{"compound": "rhombohedral perovskite LaAlO3", "system": "substitutional Mg on the Al site complexed with a vacant O site", "method": "HSE06", "remark": "a level of Mg_Al–v_O may be missing", "binding energy (positive if they attract) (Fermi level at the valence band's top) [eV]": -0.05, "binding energy (positive if they attract) (Fermi level at mid-gap) [eV]": 0.44, "binding energy (positive if they attract) (Fermi level at the conduction band's bottom) [eV]": 0.11}
{"compound": "low quartz (SiO2)", "system": "substitutional F on the O site complexed with substitutional N on the O site", "method": "r2SCAN", "binding energy (positive if they attract) (F_O(-1) + N_O(-1) → F_O–N_O(-2)) [eV]": -0.64}
{"compound": "corundum (Al2O3)", "system": "substitutional Cl on the O site complexed with substitutional Hf on the Al site", "method": "HSE06", "remark": "the host may rearrange around Cl_O–Hf_Al(-2); the host may rearrange around Cl_O(-1)", "binding energy (positive if they attract) (Cl_O(-1) + Hf_Al(-1) → Cl_O–Hf_Al(-2)) [eV]": 1.74}